[PBEsol] Cu (space group Fm-3m), randomly placed Nb atoms on Cu sites, 2.9 per 100 lattice sites: RMS atomic displacement from lattice sites = 0.06 Å, largest principal strain against the equal-volume perfect lattice in any cell, good to 2 points = 0.9 %
[PBEsol] Sc2Al (space group P6_3/mmc), Sc lattice sites left vacant at random, 5.9 defects per 100 lattice sites, i.e. 9% of the Sc sublattice (remark: many defects may have changed form on relaxing): RMS atomic displacement from lattice sites = 0.34 Å, largest principal strain against the equal-volume perfect lattice in any cell, good to 2 points = 0.5 %
[PBEsol] OsSi (space group Pm-3m), randomly placed Os atoms on Si sites, 6.1 per 100 lattice sites, or 12% of the Si sites, begun with parallel moments (remark: relaxed without spin): RMS atomic displacement from lattice sites = 0.20 Å, largest principal strain against the equal-volume perfect lattice in any cell, good to 2 points = 2.9 %
[PBEsol] dinickel silicide (space group Pnma), randomly distributed substitutional Cl on Si sites, 6.2 defects per 100 lattice sites, i.e. 19% of the Si sublattice (remark: many defects may have changed form on relaxing): RMS atomic displacement from lattice sites = 0.26 Å, largest principal strain against the equal-volume perfect lattice in any cell, good to 2 points = 3.0 %
[PBEsol] tantalum metal (space group Im-3m), randomly distributed substitutional Pd on Ta sites, defect-to-lattice-site ratio 12.0:100: RMS atomic displacement from lattice sites = 0.05 Å, largest principal strain against the equal-volume perfect lattice in any cell, good to 2 points = 0.6 %
[PBEsol] ruthenium monoaluminide (space group Pm-3m), randomly distributed substitutional Ge on Al sites, 6.1 defects per 100 lattice sites, i.e. 12% of the Al sublattice: RMS atomic displacement from lattice sites = 0.03 Å, largest principal strain against the equal-volume perfect lattice in any cell, good to 2 points = 0.1 %
[PBEsol] yttrium monosilicide (space group Cmcm), randomly distributed substitutional Si on Y sites, 6.2 defects per 100 lattice sites, i.e. 12% of the Y sublattice (remark: many defects may have changed form on relaxing): RMS atomic displacement from lattice sites = 0.32 Å, largest principal strain against the equal-volume perfect lattice in any cell, good to 2 points = 1.3 %
[PBEsol] ruthenium monosilicide (space group Pm-3m), randomly distributed substitutional F on Ru sites, 6.1 defects per 100 lattice sites, i.e. 12% of the Ru sublattice (remark: many defects may have changed form on relaxing): RMS atomic displacement from lattice sites = 0.27 Å, largest principal strain against the equal-volume perfect lattice in any cell, good to 2 points = 1.0 %
[PBEsol] molybdenum (space group Im-3m), randomly distributed substitutional Nb on Mo sites, defect-to-lattice-site ratio 6.0:100: RMS atomic displacement from lattice sites = 0.02 Å, largest principal strain against the equal-volume perfect lattice in any cell, good to 2 points = 0.1 %
[PBEsol] copper dialuminide (space group I4/mcm), randomly located fluorine interstitial defects (F_i), defect-to-lattice-site ratio 2.9:100: RMS atomic displacement from lattice sites = 0.12 Å, largest principal strain against the equal-volume perfect lattice in any cell, good to 2 points = 1.6 %, average number of aluminum atoms coordinating an interstitial = 2
[PBEsol] Ni3Al (space group Pm-3m), antisite disorder, long-range order parameter 0.00, where 1 is ordered and 0 random, begun with parallel moments: RMS atomic displacement from lattice sites = 0.11 Å, largest principal strain against the equal-volume perfect lattice in any cell, good to 2 points = 0.6 %
[PBEsol] ruthenium metal (space group P6_3/mmc), randomly distributed substitutional In on Ru sites, defect-to-lattice-site ratio 3.1:100: RMS atomic displacement from lattice sites = 0.05 Å, largest principal strain against the equal-volume perfect lattice in any cell, good to 2 points = 0.3 %
[PBEsol] IrAl (space group Pm-3m), randomly distributed substitutional Si on Al sites, 2.8 defects per 100 lattice sites, i.e. 6% of the Al sublattice: RMS atomic displacement from lattice sites = 0.03 Å, largest principal strain against the equal-volume perfect lattice in any cell, good to 2 points = 0.1 %